{"formula": "chalcopyrite AgInS2", "sg": "I-42d", "case": "-3% biaxial strain in the (110) plane, other dimensions held", "xc": "r2SCAN+rVV10", "mean electron effective mass [m_e]": 0.13}
{"formula": "LaBiIn2O6", "sg": "R32", "xc": "r2SCAN", "mean electron effective mass [m_e]": 0.65}
{"formula": "Ba2BiTaO6", "sg": "R-3", "case": "-1% biaxial strain in the (0001) plane", "xc": "LDA", "mean electron effective mass [m_e]": 0.45}
{"formula": "RbCaScN2", "sg": "P-4m2", "xc": "r2SCAN", "mean electron effective mass [m_e]": 0.44}